Crystal, Space group, System, Method, Lattice constant a [Å], Lattice constant b [Å], Lattice constant c [Å], Density [g/cm³], Mean distance to the nearest neighbour [Å], Shortest distance from O to its first shell of neighbours [Å], measured
ScAlO₃, No. 12, ε_biax = -1.5% in the (001) plane, LDA, 10.69, 2.919, 6.526, 4.024, 1.886, 1.776, "unstrained ScAlO3 (perovskite, Pnma): density 4.28 g/cm³"